First-principles data

* tetragonal Na4UMo4O16 (No. 88): r2SCAN elastic shear modulus 19 GPa, Young modulus 51 GPa
* WC-type ZrS (No. 187): r2SCAN+rVV10 elastic shear modulus 95 GPa, Young modulus 235 GPa
* orthorhombic NiRu5Al6 (No. 71): r2SCAN elastic shear modulus 114 GPa, Young modulus 290 GPa
* tetragonal V3Cu2 (No. 139): r2SCAN elastic shear modulus 69 GPa, Young modulus 180 GPa
* CrB-type YCo (No. 63): r2SCAN elastic shear modulus 31 GPa, Young modulus 81 GPa
* monoclinic MnSiO3 (No. 14): r2SCAN+U elastic shear modulus 48 GPa, Young modulus 121 GPa
* cubic BaSr7Ti8O24 (No. 221): r2SCAN elastic shear modulus 120 GPa, Young modulus 298 GPa
* monoclinic Na2Zn2S3 (No. 14): r2SCAN+rVV10 elastic shear modulus 17 GPa, Young modulus 44 GPa
* monoclinic SbAs3Se6 (No. 11): r2SCAN+rVV10 elastic shear modulus 11 GPa, Young modulus 30 GPa
* orthorhombic Ag24InSn7 (No. 44): r2SCAN elastic shear modulus 27 GPa, Young modulus 75 GPa
* Sr2ZnS3 (Pnma): r2SCAN elastic shear modulus 32 GPa, Young modulus 79 GPa
* tetragonal TiNi6Ge (No. 123): r2SCAN elastic shear modulus 100 GPa, Young modulus 260 GPa